- Ti4RhCo (space group P4/mmm), neutral Co_Ti center (next to 4 Co, 1 Rh and 9 Ti), periodic cell with 24 atoms: LDA (remark: doubtful) net spin magnetisation per cell 0.001 Bohr magnetons
- V3Zn2N (space group P4_132), neutral O_i center, 24-atom simulation cell, with respect to the elemental phases: PBEsol E_form -0.3 eV
- MgLuAlO4 (space group R3m), neutral Mg-on-Al antisite, 28-atom cell: r²SCAN net spin magnetisation per cell 1 Bohr magnetons, largest single-site spin moment (m_max) 0.093 Bohr magnetons
- ordered In0.125Al0.875P0.75As0.25 (space group Cm), neutral As_Al center (site 4 of 7), 32-atom simulation cell, with respect to the elemental phases: HSE06 E_form 3.1 eV
- LaYBC2 (space group I4mm), (1 0 0) surface plane, 11.2 Å thick film: BEEF-vdW (remark: doubtful: it includes the strain energy of another functional's geometry) surface energy σ 1.4 J/m²
- CsRb2Au3As2 (space group R-3m), neutral Cs_Rb center, 32-atom simulation cell, with respect to the elemental phases: PBEsol E_form 0.0 eV
- MgLaZnIn (space group F-43m), (1 1 0) surface plane, 12.8 Å thick film: HSEsol (remark: doubtful) work function φ 3.7 eV
- TiPtSi (space group Pnma), neutral Si_Pt center, 24-atom simulation cell, with respect to the elemental phases: HSE06 (remark: doubtful: it includes the strain energy of another functional's geometry) E_form 2.8 eV
- Mg2Au (space group Pnma), neutral Mg vacancy (site 2 of 2), 24-atom cell: WC average DOS within approximately ±0.4 eV of the Fermi level 0.335 states/eV per atom
- TiSiGe (space group Fdd2): PBEsol average DOS within approximately ±0.4 eV of the Fermi level 0.360 states/eV per atom, mixing enthalpy with respect to Fddd TiSi2 and Fddd TiGe2 22.66 meV per atom
- L12 Fe3Ni: MACE-MPA-0 (machine-learned potential) Debye characteristic temperature from elastic data 353.1 K
- Sn2GeTe2Se2 (space group C2/m): PBEsol volumetric mass density 6.285 g cm⁻³, mean distance to the closest neighbouring atom 2.838 Å, cell parameter a 14.68 Å, cell length b 4.031 Å, cell parameter along the c axis 7.008 Å, lattice angle β of the conventional cell 112.9 °
- NaBiZr2O6 (space group R3), Pb_Bi center, 1 of 4 replaced: HSE06 calculated widest DOS gap near the Fermi level EF 2.807 eV, calculated occupied-unoccupied gap 1.096 eV, net spin magnetisation per cell 1 Bohr magnetons, largest single-site spin moment (m_max) 0.206 Bohr magnetons
- Hf3ZnO (space group Cmcm), (1 1 0) surface plane, 9.6 Å thick film: r²SCAN+D3(BJ)-ATM average DOS within approximately ±0.2 eV of the Fermi level 0.836 states/eV per atom
- WFe2Ni (space group I-4m2), (1 0 0) surface plane, 3.6 Å thick film: HSEsol work function φ 4.5 eV
- NiPdSi (space group P-62m): PBEsol bulk modulus B0 197 GPa